- RuOCp adsorbed on Ru(10-11): rev-vdW-DF2 q_ads (Bader) -0.50 e, work function change upon adsorption at one adsorbate per 0.93 nm² -0.99 eV, highest-frequency harmonic mode of the adsorbate 3156 cm^-1
- CH3CH2C(O)CCCHCHCH adsorbate on Mo(321): rev-vdW-DF2 q_ads (Bader) -2.66 e, work function change upon adsorption at one adsorbate per 1.11 nm² -0.40 eV, highest-frequency harmonic mode of the adsorbate 3028 cm^-1